formula; symmetry; theory; N(E) within ~0.2 eV of EF [states/eV per atom]
LiZr₂NiIn; No. 65; LAK; 0.722